Computed values

At the a collision-limit estimate on PBE0-D3(BJ) level, the gas-phase reaction Mg(OtBu)2 → Mg(OtBu) + OtBu (remark: not checked against measurements) shows a log10 of the upper-bound first-order rate constant (s⁻¹) in the high-pressure limit at 200 °C of -22.2, a log10 of the upper-bound first-order rate constant (s⁻¹) in the high-pressure limit at 300 °C of -15.0 and a log10 of the upper-bound first-order rate constant (s⁻¹) in the high-pressure limit at 400 °C of -10.0.
According to r2SCAN+rVV10//rev-vdW-DF2, the CH2CCC* fragmentation step giving CH2C* + C2* on a NiSi(111) slab with an Ni/Si mixed termination (remark: the same calculation in rev-vdW-DF2 missed its lab check; the surface itself rearranges; the barrier may be far too high, as the path may not begin at the reactant's lowest pose) has a forward barrier Ea,fwd, referenced to the adsorbed reactant of 2.25 eV.
At the HSE06 ΔSCF on r2SCAN+rVV10 geometries level, an N atom (bonded to 2 C and Si, and to Si of the surface) of intact adsorbed SiMe2(NMe2)2 on dehydrated a-SiO2 surface carrying free OH groups (1.4 per nm²) alongside strained, exposed Si atoms (coverage 0.69 per nm²) (remark: not checked against measurements; one small patch, and a learned potential made the glass; the surface is metastable, as it has a lower form) shows a N 1s CLS (ref.: N bonded to 2 C and 1 Si in BDMADMS gas) of 2.47 eV.
At the ωB97M-V//ωB97X-D3(BJ) level, the gas-phase DEA pathway of MnBr(CO)4 with MnBr(CO)3⁻ as the ionic fragment and CO as the neutral fragment (remark: not checked against measurements; the double hybrid and the other functionals disagree) shows a thermochemical threshold Eth(0 K) of -1.00 eV.
At the RPBE level, Cr transport along the Σ9 (221) symmetric [1-10]-tilt grain boundary in face-centered cubic Au (remark: the same calculation in r2SCAN missed its lab check; may depend on the cell's width) shows an activation energy difference relative to bulk diffusion, along the easiest direction of -0.25 eV and a segregation-corrected activation energy difference, Qgb + E_seg − Q_bulk (easiest direction) of -0.25 eV.
According to r²SCAN, an O atom (neighbours In at 2.11 Å (which has 6 O), In at 2.16 Å (6 O), In at 2.17 Å (6 O), In at 2.21 Å (6 O)) in amorphous InGaZnO4 of low density (5.53 g/cm³) (defect-free, quenched sample 6) (remark: not checked against measurements; a learned potential made the glass) has an initial-state O 1s core-level binding energy shift relative to the O average in the defect-free film of 0.05 eV.
According to RPBE + Boltzmann transport with electron-phonon scattering, half-Heusler MgPtSb (remark: the same calculation in r2SCAN missed its lab check on Hall coefficients for a constant mean free path) has a 295 K ordinary Hall coeff. (low field, − for electrons, + for holes) of 2.41 ×10⁻¹⁰ m³/C and a phonon-limited μH(295 K) of 16 cm²/Vs.
At the PBEsol ΔSCF on r2SCAN+rVV10 geometries level, an N atom (in AlCl2H5HfN3; bonded to 2 H, Al and Hf) of the adsorbed product of the step Hf-N-H* + AlCl3 → Hf-N-AlCl2* + HCl (earlier: HfCl4 binds at N-H and loses Cl as HCl, then NH3 replaces the grafted group's Cl with NH2, releasing HCl (three times)) on β-Si3N4(0001) with 6.0 NH2 and 6.0 NH per nm² (coverage 0.67 per nm²) (remark: not checked against measurements; the product may have lower forms) shows a XPS chemical shift of N 1s vs. N bonded to 3 H in NH3(g) of -3.38 eV.
According to HSE06 + a hydrogenic model with r2SCAN's band mass, interstitial H in rutile GeO2 (P42/mnm) (remark: the host's gap may be too narrow) has a charge-state transition level (0/+) referenced to the VBM of 3.78 eV and a charge-state transition level (0/+) under the CBM of 0.02 eV.
At the CCSD(T)//PBE0-D3(BJ) level, the gas-phase reaction HfCl3(NHiPr) → HfCl3(NH2) + propene (remark: not checked against measurements) shows a heat of reaction at 298 K (ΔH, negative if exothermic) of 76.0 kJ mol⁻¹.
At the r2SCAN-D4//ωB97X-D3(BJ) level, gaseous CoCp (name: (cyclopentadienyl)cobalt) (remark: not checked against measurements) shows a vertical electron affinity EA_v of 0.95 eV.
At the GGA-PBEsol level, Ca-doped m-Hf0.5Zr0.5O2 (P21/c), 6.25 cat% Ca, with 3.12% compensating O vacancies (stress-free, one quasi-random Hf15Zr15Ca2O62 cell) (remark: not checked against measurements) shows a direction-averaged optical permittivity of 4.98.